Calculated properties

Within r2SCAN meta-GGA, the bound Cl–vacancy pair, with the vacancy on the Zr site, in ZrB2 in P6/mmm (Cl next to 4 B and 2 Zr) is found to have a d_min(Cl-B) of 1.96 angstrom, a d_min(Cl-Zr) of 2.48 angstrom and a Cl–vacancy distance (vacancy on the nearest ideal Zr site) of 0.85 angstrom.